Simulation summary

Task: estimate the r²SCAN result for NiRhZnIn in Pmmm.
Answer: ΔHf -0.32 eV per atom

Task: estimate the r²SCAN result for LaNi2GeP in I4mm.
Answer: ΔHf -0.89 eV per atom